orthorhombic Si₃C [Imm2], -1.5% biaxial strain parallel to (001) by CHGNet 0.3.0 (machine-learned potential) -> energy difference ΔE with respect to the unstrained lattice 3.023 meV per atom, average in-plane stress (tensile positive) -1.765 GPa
rhombohedral InGeTe₂ [R3̄m], under biaxial strain of +3% in the (0001) plane, other dimensions fixed by r²SCAN -> basal-plane ρλ 17.57 10⁻¹⁶ Ω m², out-of-plane (c-axis) ρλ product 14.81 10⁻¹⁶ Ω m², energy difference ΔE with respect to the unstrained lattice 16.45 meV per atom, average in-plane stress (tensile positive) 2.859 GPa
trigonal PtPbAsO₆ [P312] by BLYP -> calculated VBM–CBM gap 0.00 eV
rhombohedral ordered In₀.₂Al₀.₈Sb₀.₂As₀.₈ [R3m], +1% biaxial strain parallel to (112̄0) by HSE06 -> calculated VBM–CBM gap 1.17 eV
orthorhombic In₂Au₄SbBi [Fmmm] by PBEsol -> frequency of the lowest Γ-point optical mode (negative values denote imaginary frequencies) 20.22 cm⁻¹
rhombohedral ordered In₀.₆Ga₀.₂Al₀.₂As [R3m] by PET-OMAD-S (machine-learned potential) -> volume 26.1 Å3/atom
Cs3La3TeS5 [Cm] by TM -> volume 33.7 Å3/atom
tetragonal CaZn₃Ga [I4mm], lattice fixed to that of SrZn₃Ga by r2SCAN+SOC -> calculated VBM–CBM gap 0.00 eV
orthorhombic Zn₃Al [Cmmm] by r²SCAN -> formation energy from the elements 0.03 eV/atom
CaAl2Si2-type BaCd₂As₂, P = 1 GPa by r²SCAN (remark: without LO-TO splitting) -> highest Γ-point phonon frequency 167 cm⁻¹
Zn4SSeTe2 [P-42m] by PET-MAD-S 1.6 (machine-learned potential) -> bulk elastic modulus 55 GPa
Si3GeSn2 [P3m1] by HSE06 -> calculated VBM–CBM gap 0.41 eV
trigonal MgTlBiCl₆ [P312] by LDA -> orientationally averaged effective hole mass (harmonic average) 2.686 m_0
Hg2Zn3SSe4 [R3m] by r²SCAN -> frequency of the lowest Γ-point optical mode (negative values denote imaginary frequencies) 15.71 cm⁻¹
trigonal ordered Sn₀.₇₅Ge₀.₂₅S₀.₅Se₁.₅ [P3m1], -1.6% biaxial strain parallel to (0001) by r2SCAN+D3(BJ) -> volume 24.1 Å3/atom
hexagonal Gd₂O₂S [P3̄m1] by PBEsol (remark: without LO-TO splitting) -> highest Γ-point phonon frequency 434 cm⁻¹
ScGa3Al2 [P-3m1], on the lattice of YGa3Al2 by PBEsol -> ρ(300 K) 23.0 micro-ohm cm
Ti3Zr [Cmmm] by PBEsol (remark: doubtful) -> ρ(300 K) 51.9 micro-ohm cm
SnGe [P3m1], at 1.5 GPa by LDA (remark: without LO-TO splitting) -> highest Γ-point phonon frequency 246 cm⁻¹
CuAu-type In₀.₅Ga₀.₅As, uniaxial strain ∥ [001]: +3% by HSE06 -> volume 25.8 Å3/atom
tetragonal ordered In₀.₅Sc₀.₅BN₂ [I4̄2m] by PET-OMAD-S (machine-learned potential) -> elastic stiffness coefficient c44 49.59 GPa, Hill-averaged Poisson ratio 0.332
CsCl-type CoAl, +1% biaxial strain parallel to (111) by MACE-MPA-0 (machine-learned potential) -> frequency of the lowest Γ-point optical mode (negative values denote imaginary frequencies) 270.6 cm⁻¹
LaCuO3 [R-3c] by HSE06 -> calculated VBM–CBM gap 0.00 eV
IrIn2 [P-62m] by PBEsol -> calculated VBM–CBM gap 0.00 eV